BaAgIn2Ge (space group I4mm) by r2SCAN -> interband part of Im ε(ω) at a photon energy of 0.5 eV 49, interband part of Im ε(ω) at a photon energy of 0.75 eV 22, interband part of Im ε(ω) at a photon energy of 1 eV 13, interband part of Im ε(ω) at a photon energy of 1.25 eV 16, interband part of Im ε(ω) at a photon energy of 1.5 eV 21, interband part of Im ε(ω) at a photon energy of 2 eV 34